{"formula": "Sr7Al4Si9", "sg": "Fmm2", "xc": "DFT (r2SCAN)", "elastic stiffness constant C11 [GPa]": 91.3, "elastic stiffness constant C12 [GPa]": 24.1, "elastic stiffness constant C13 [GPa]": 21.1, "elastic stiffness constant C22 [GPa]": 107, "elastic stiffness constant C23 [GPa]": 29.5, "elastic stiffness constant C33 [GPa]": 110}
{"formula": "Ir2GaAl", "sg": "P4/mmm", "xc": "DFT (r2SCAN)", "elastic stiffness constant C11 [GPa]": 337, "elastic stiffness constant C12 [GPa]": 210, "elastic stiffness constant C13 [GPa]": 205, "elastic stiffness constant C33 [GPa]": 337, "elastic stiffness constant C44 [GPa]": 109, "elastic stiffness constant C66 [GPa]": 113}